Simulation summary

α-silicon nitride, Al at an interstitial site by r²SCAN → net atomic charge of Al from Bader analysis, defect charge state -5 2.52 e
non-crystalline In–Ga–Zn oxide with [In]:[Ga]:[Zn] = 3:2:1, O atom (bonded to 3 Ga; 2.40 Å from the defect) at an O vacancy with one H 2.3 Å away (charge -1; as H on metal; the missing O was bonded to 2 In and 2 Ga; the metals nearest to the vacant site are In at 1.8 Å, Ga at 2.2 Å, In at 2.4 Å, Ga at 2.4 Å and In at 2.8 Å) by r²SCAN (remark: not checked against measurements; a learned potential made the glass; metals trap two of the electrons, and in HSE06 such forms are almost never as stable as charge +1; without the cell's charged background, about 0.2 eV higher per unit of positive charge; with the core hole its sign may differ) → O 1s binding energy shift in the initial-state approximation, relative to the O mean in the pristine film 0.51 eV, O 1s binding energy shift in the initial-state approximation, relative to the same atom without the defect 0.30 eV
cleavage of the Si–O bond by H3PO4 in water for the SiF3-OSiH3 cluster model of SiO2, 4 additional explicit water molecules, 1 M etchant, associative mechanism by PBE0-D3(BJ)/SMD//B3LYP-D4 (remark: this method missed its lab check; in ωB97M-V/SMD it lies below a neighboring minimum, so is no barrier from that side) → TS3 free energy referenced to the free reactants (H transfer, 25 °C) 14.8 kJ/mol
0.25 ML O(hcp)/Ru(0001)-(2×2), O atom (in a molecule with no bond to the surface; bonded to C and Si) of intact adsorbed SiMe3(OEt), coverage 0.99 × 10¹⁴ cm⁻² by RPBE ΔSCF on r²SCAN+rVV10 geometries (remark: its lab check passed, but had no case like this) → BE(O 1s) relative to the Fermi edge with single-line experimental calibration 531.73 eV
hexagonal germania, Mg dopant on a Ge site, net spin moment: 0 μB for charge 0, 1 μB for charge -1, metastable defect configuration for charge -1 by HISS (remark: it has rearranged away from the named sites; one vibration describes it poorly; such values missed their lab check) → S (q = 0, from the q = -1 geometry) 97, energy of the effective phonon mode at charge 0, 1D configuration coordinate for the 0/-1 transition 26 meV, energy of the effective phonon mode at charge -1, 1D configuration coordinate for the 0/-1 transition 29 meV, emission FWHM at 0 K for hole capture in charge state -1 0.59 eV
In2O3 with an amorphous structure, H atom (neighbours In at 1.75 Å (which has 4 O); nearest O at 2.56 and 2.69 Å) at an O vacancy with one H 2.8 Å away (charge -1; as H on metal; the missing O was bonded to 4 In; the metals nearest to the vacant site are In at 1.8 Å, In at 2.1 Å, In at 2.1 Å, In at 2.6 Å and In at 3.7 Å) by LAK on r²SCAN geometries (remark: such values missed their lab check, which had only other elements; a learned potential made the glass; it may ionize in a larger cell; metals trap two of the electrons, and in HSE06 such forms are almost never as stable as charge +1) → C_Q (e²qQ/h) of ²H 0.057 MHz, quadrupole asymmetry parameter η 0.11
hydroxylated monoclinic HfO2(-111), with 2.3 terminal OH, 2.3 bridging OH and 2.3 H2O per nm², C atom (in C8H25N4Sn; bonded to 3 H and N; C-N 1.47 Å; one of 2 alike) of reacted Sn(NMe2)4 (turned into C8H25N4Sn (with H from the slab, on Hf and O)), coverage 0.76 per nm² by r²SCAN+rVV10 (remark: other products may be lower) → distance from C to its nearest bonded H neighbour 1.09 angstrom, C-H bond length (max) 1.10 angstrom, vertical offset Δz from the highest non-H atom of the pre-adsorption surface 1.5 angstrom
Mo2C (dimolybdenum carbide) (#60), Mg at an interstitial site by PBEsol on r²SCAN geometries (remark: not checked against measurements) → heat of solution of Mg from bulk magnesium 5.70 eV
rearranged form of bare C54-TiSi2(001), after adsorbing 5.1 O per nm², removal of one surface atom as TiO2(g), 1.57 nm² cell by r²SCAN+rVV10 (remark: not checked against measurements; a rebuilt layer, which a real surface needn't reach; an upper bound) → removal energy at the easiest site found, with any ligands taken from the surface 7.59 eV
Si diffusion along the coincidence interface of Mo(110) with Ti-terminated TiN(111), domain-matched at 14:13 surface unit cells, 0.8° twist, TiN carrying strains of 0.2% and -2.7% by GGA-PBEsol (remark: the same calculation in r2SCAN missed its lab check; an idealized interface) → Si–V pair migration energy along [-111] (Mo sites) 1.26 eV, Si–V pair migration energy along [1-12] (Mo sites) 1.26 eV
solid C3H9BF3P (SMILES C[P+](C)(C)[B-](F)(F)F), crystalline molecular solid, P21/m symmetry, primitive-cell Z = 2 by rev-vdW-DF2 → mean B–F bond distance 1.413 angstrom, mean B–P bond distance 2.031 angstrom, smallest intermolecular F–H separation 2.39 angstrom, smallest intermolecular B–H separation 3.05 angstrom, smallest intermolecular C–H separation 2.99 angstrom
hafnon (hafnium silicate), complex of a N dopant on an O site and an Y dopant on a Hf site, charge 0, spin 1, about Cs symmetry, nucleus: Hf with 7 O at 2.04 to 2.30 Å and 1 N at 2.23 Å, 2.23 Å from the atom with the most spin by DD-PBE0 on HSE06 geometries (remark: the isotropic part lacks core polarization) → A_iso(¹⁷⁷Hf) -16.1 MHz, ¹⁷⁷Hf anisotropic hyperfine parameter b (A∥ = a + 2b) -0.74 MHz